DFT results

Q: What does r2SCAN+D3(BJ) give for GaSeF (space group No. 12) (remark: doubtful)?
A: The lowest optical phonon at the zone centre (negative if imaginary) is 35.57 cm⁻¹.

Q: What does r2SCANh give for K2LuInO4 (space group P2/m)?
A: The calculated smallest direct gap is 3.947 eV.

Q: What does HISS give for TiTaWAl (space group No. 47)?
A: The density of states within about 0.2 eV of the Fermi level is 0.530 states/eV per atom and the mean Fermi velocity is 3.855 10⁵ m/s.

Q: What does rev-vdW-DF2 give for ordered Mg0.5Cd0.5Se0.75S0.25 (space group No. 1)?
A: The mean electron mass is 0.14 m_e.

Q: What does PET-OMat-S (machine-learned potential) give for RhPt2Zn (space group Cmmm)?
A: The bulk modulus is 207 GPa.

Task: estimate the PET-OMat-S (machine-learned potential) result for InAl5P6 (space group R3).
Answer: energy of formation -0.6 eV/atom

Task: estimate the PET-MAD-S 1.6 (machine-learned potential) result for Zr2PtAu (space group No. 123) (remark: doubtful: it relaxed to a cell whose proportions differ from the given one's by over 8%).
Answer: elastic constant C11 149.2 GPa, elastic constant C12 80.67 GPa, elastic constant C13 132.2 GPa, elastic constant C33 192.8 GPa and elastic constant C44 47.05 GPa

As measured, unstrained BP (adamantine, F-43m) has a band gap of 2.0 eV (300 K).
Task: estimate the PBEsol+D3(BJ) result for wurtzite BP ((10-10) plane strained biaxially by +0.5%).
Answer: calculated band gap 0.8 eV

Q: What does PET-MAD-S 1.6 (machine-learned potential) give for Sr5CaO6 (space group C2/m)?
A: The volume is 17 Å³/atom.

Task: estimate the r2SCAN result for MgScNS (space group P4/mmm).
Answer: lattice constant a 3.351 Å, lattice constant c 5.108 Å, density 3.338 g/cm³, mean distance to the nearest neighbour 2.370 Å and mean distance from S to its 6 nearest neighbours 2.431 Å

Q: What does r2SCAN+SOC give for Y3ZnAlIn (space group No. 139)?
A: The density of states within about 0.4 eV of the Fermi level is 0.519 states/eV per atom and the energy of mixing from Y3ZnAl2 and Y3ZnIn2 in the P4/mmm structure is 10.56 meV/atom.

Task: estimate the PBEsol result for Ga3PSb2 (space group No. 44) (remark: without LO-TO splitting).
Answer: top optical phonon 347 cm-1

Q: What does r2SCAN give for NbCoNiSi2 (space group No. 22)?
A: The density of states within about 0.4 eV of the Fermi level is 0.461 states/eV per atom, the spin polarisation near the Fermi level is 1.53 % and the largest spin moment on one atom is 0.740 μB.

Q: What does MS1 give for alpha-Pt2Si ((100) biaxial strain, ε∥ = +2.4%, ε⊥ = 0)?
A: The density of states within about 0.2 eV of the Fermi level is 0.249 states/eV per atom, the mean Fermi velocity is 10.53 10⁵ m/s, the energy relative to the unstrained cell is 25.77 meV/atom and the mean in-plane stress, positive in tension is 10.64 GPa.

Q: What does evGW0@r2SCAN give for ordered Zr0.5Ti0.5SiO4 (space group No. 71)?
A: The calculated smallest direct gap is 3.522 eV.

Q: What does PBEsol give for LaAuZnP2 (space group P3m1)?
A: The density of states within about 0.2 eV of the Fermi level is 0.061 states/eV per atom.